DFT results

Compound, System, Theory, Remark, Reciprocal of the direction-averaged inverse hole effective mass [m_0]
GeSb2SeTe3, two-dimensional crystal, DFT (PBE), "doubtful: the k-points may have missed a band edge, or a crossing of bands", 1.742